DFT results

We ran PBE on KMgWNbO6 (F-43m) and found that its V/N is 12.6 Å^3/atom.

We ran PBE+D3(BJ) on the cadmium mercury selenide CdHgSe2 (R3m, #160) and found that its V/N is 29.1 Å^3/atom.

When the scandium iron germanide ScFeGe (P-62m, #189) is calculated with SevenNet-0 (machine-learned potential), the V/N is 16.0 Å^3/atom.

When CoZnO2 (P3m1) (-1% biaxial strain in the (0001) plane) is calculated with LDA (remark: not the ground state), the V/N is 10.9 Å^3/atom.

When TiSiC2 (P63mc, #186) ((0001) plane strained biaxially by +3%) is calculated with PET-MAD-S 1.6 (machine-learned potential), the V/N is 12.2 Å^3/atom.

When VW3Ge4Si4 (Imm2) (at 2.5 GPa) is calculated with SevenNet-0 (machine-learned potential), the V/N is 14.1 Å^3/atom.

When the potassium platinum carbide K2PtC2 (P-3m1, #164) is calculated with PET-OMat-S (machine-learned potential), the V/N is 24.6 Å^3/atom.

We ran LDA on Ga3Al2N2As3 (R3m, #160) and found that its V/N is 17.1 Å^3/atom.

When the palladium platinum germanide PdPtGe2 (P4mm, #99) (Pmm2 starting configuration) is calculated with MACE-MPA-0 (machine-learned potential), the V/N is 16.0 Å^3/atom.

When NaMgHBr2 (Pmmm, #47) (at p = 5 GPa) is calculated with PBE, the V/N is 19.1 Å^3/atom.

When Ni3AgAl4 intermetallic (Cmmm, #65) ((001) plane strained biaxially by +1.5%) is calculated with PBEsol, the V/N is 12.9 Å^3/atom.

We ran GFN1-xTB (tight binding) on Co2NiSi6 (P-3m1) (at 8 GPa) and found that its V/N is 13.3 Å^3/atom.